MgRh2IrSnGe (#62), (212) facet | r²SCAN | surface formation energy 1.37 J/m^2
WPtSi4 (Cmce), (100) surface | r²SCAN | surface formation energy 1.44 J/m^2
Cs2TiW2TeO12 (#12), (121) facet | r²SCAN (remark: perhaps lowered by a distortion) | surface formation energy 0.80 J/m^2
CsScAl4CTe2Se4 (#119), (100) facet | r²SCAN | surface formation energy 0.43 J/m^2
Ag15Cd4O20 (P4/m), (130) surface | r²SCAN (remark: perhaps lowered by a distortion) | surface formation energy 0.53 J/m^2
ZnGaAlTeSe3 (P1), (010) surface | r²SCAN+rVV10 | surface formation energy 0.55 J/m^2
PtSbAs (#62), (001) facet | r²SCAN | surface formation energy 0.86 J/m^2
LiCuZnSiS4 (Pc), (110) surface | r²SCAN | surface formation energy 0.39 J/m^2
NdAcON (#123), (001) facet | r²SCAN | surface formation energy 0.81 J/m^2
HfIrZn (#63), (041) facet | r²SCAN | surface formation energy 1.99 J/m^2
AlSiAs4Te3 (#147), (10-12) facet | r²SCAN+rVV10 (remark: perhaps lowered by a distortion) | surface formation energy 0.45 J/m^2
PtCuBe4 (#216), (211) facet | r²SCAN | surface formation energy 2.29 J/m^2
Sc3HfP4 (#65), (201) facet | r²SCAN | surface formation energy 0.84 J/m^2
BaScGa (#189), (11-22) facet | GGA-PBEsol | surface formation energy 0.66 J/m^2
K10Na8Ge16O (#1), (211) facet | r²SCAN | surface formation energy 0.29 J/m^2
W2OsN (#194), (10-11) facet | r²SCAN | surface formation energy 3.27 J/m^2